DFT results

Task: estimate the HSE06//r2SCAN+rVV10 result for α-quartz SiO2(0001) with 9.7 geminal silanols per nm², after adsorbing 0.7 HCl per nm² (1.44 nm² cell).
Answer: vacuum-referenced valence-band maximum (VBM) of the slab -9.13 eV and CBM of the slab vs. vacuum -1.77 eV